{"compound": "ordered Ga0.5Al0.5N(0 1 0) surface", "space_group": "No. 33", "system": "t_film = 15.7 Å", "method": "revTPSS", "remark": "doubtful: it includes the strain energy of another functional's geometry", "surface formation energy [J m-2]": 2.12}